Calculations on tetragonal HfAg (#129) with r²SCAN (remark: metallic, and in good metals electrons carry most of the heat) yield a carrier thermal conductivity at 300 K according to the Wiedemann–Franz law of 43 W/m-K, a Pugh's ductility index (B/G) of 2.34, a P-wave velocity V_P of 4.02 km/s, a transverse speed of sound of 2.10 km/s, a Debye velocity of 2.35 km/s, a Debye temperature of 261 K and a minimum lattice thermal conductivity of 0.64 W/m-K. Calculations on BaSrMnSe3 (Pnma) with r2SCAN+rVV10 yield an elastic constant C11 of 73.5 GPa, an elastic constant C12 of 30.5 GPa, an elastic constant C13 of 30.9 GPa, an elastic constant C22 of 77.6 GPa, an elastic constant C23 of 23.4 GPa and an elastic constant C33 of 77.0 GPa. Calculations on KCu2VCl8 (P-1) with r2SCAN+rVV10 yield an average QTAIM charge of K of 0.88 e, an average QTAIM charge of Cu of 0.87 e, an average QTAIM charge of V of 1.89 e and an average QTAIM charge of Cl of -0.56 e. Calculations on La4InGe2 (I-42d) with r²SCAN yield an orbital-resolved DOS at E_F for La 5d (eV⁻¹ per La atom) of 0.84, an orbital-resolved DOS at E_F for La 4f (eV⁻¹ per La atom) of 0.11, an orbital-resolved DOS at E_F for In 5s (eV⁻¹ per In atom) of 0.017, an orbital-resolved DOS at E_F for In 5p (eV⁻¹ per In atom) of 1.60, an orbital-resolved DOS at E_F for Ge 4s (eV⁻¹ per Ge atom) of 0.024 and an orbital-resolved DOS at E_F for Ge 4p (eV⁻¹ per Ge atom) of 0.57. With r²SCAN, we obtain for monoclinic Na₃Mg₂SbSe₆ (#12) an electron effective mass for density of states calculations of 1.4 m0, an effective density of states in the conduction band at 300 K of 4.3e+19 per cm³, an energy separation to the next conduction band of 2.73 eV, a hole mass of 0.84 m0, a density-of-states mass m_d* for holes of 4.5 m0 and a hole effective density of states (Nv) at 300 K of 2.4e+20 per cm³. Calculations on monoclinic SrMg₂Zn₂ (#12) with r²SCAN yield an optical dielectric constant (real part, 633 nm) of -7.9 and an imaginary part of the dielectric constant at a wavelength of 633 nm of 13. Calculations on orthorhombic Cs₂PdPt₂S₄ (#69) with r2SCAN+rVV10 yield a c-axis electron effective mass of 0.93 m0, an electron effective mass along the b axis of 1.9 m0 and an electron effective mass along the a axis of 2.7 m0. Calculations on monoclinic K₃NpBr₆ (#14) with HSE06 yield a theoretical VBM–CBM gap of 3.80 eV. With r²SCAN, we obtain for NaSbP2S6 (P21/c) an in-plane effective electron mass m*_e,∥ of 0.89 m0, an electron effective mass for density of states calculations of 2.4 m0, an effective density of states in the conduction band at 300 K of 9.1e+19 per cm³, an energy separation to the next conduction band of 0.05 eV, a hole mass of 2.3 m0 and an intralayer hole effective mass of 2.0 m0. With r²SCAN, we obtain for the 193Ir nuclear gamma resonance (NGR) spectrum of monoclinic NaMgIrH₄ (#11) an Ir Mössbauer shift δ (w.r.t. Ir metal) of -0.03 mm/s. Calculations on monoclinic MnSbSe₄ (#10) with r2SCAN+rVV10 yield an elastic constant C11 of 29.5 GPa, an elastic constant C12 of 18.4 GPa, an elastic constant C13 of 22.4 GPa, an elastic constant C22 of 106 GPa, an elastic constant C23 of 28.6 GPa and an elastic constant C33 of 113 GPa. With r²SCAN, we obtain for CaSiP2 (C2/c) a m_e* of 0.45 m0.